Calculated properties

DFT (r2SCAN) run on monoclinic hafnia, S–H defect pair (S_O–H_i), charge -1, on the O site with 3 Hf at 2.04 to 2.14 Å, atom: O with 3 Hf at 2.01 to 2.32 Å, 2.7 Å from the defect finished: ground-state q_Bader(O) = -1.29 e, Δq_Bader(O) relative to the pristine bulk = 0.00 e
r2SCAN on r2SCAN+rVV10 geometries run on α-cristobalite SiO2(101) with 4.9 single silanols per nm², O atom (in C8H12HfNO2; bonded to C and Hf; accepting an H bond from O; one of 2 alike) of the adsorbed product of the step O-Hf(C5H5)(NMe2)2* + HCOOH → O-Hf(C5H5)(NMe2)(O2CH)* + HNMe2 (earlier: HfCp(NMe2)3 binds at O-H and loses NMe2 as HNMe2), coverage 0.61 per nm² (remark: the product may have lower forms) finished: ground-state partial charge on O from Bader analysis = -1.26 e, net Bader charge of the core-ionized oxygen atom, core-hole charge included = -0.73 e, ΔN_Bader of the adsorbate (core-hole state minus ground state, overestimates charge transfer) = 0.10
r2SCAN on r2SCAN+rVV10 geometries run on hydroxylated α-Al2O3(0001), with 15.3 bridging OH per nm², surface O atom (bonded to H and 2 Al, and to Al of the adsorbate; donating 2 H bonds to O; 0.2 Å above the adsorbate-free surface's top heavy atom) beside intact adsorbed AlMe2F, coverage 0.73 per nm² finished: ground-state partial charge on O from Bader analysis = -1.58 e, net Bader charge of the core-ionized oxygen atom, core-hole charge included = -0.99 e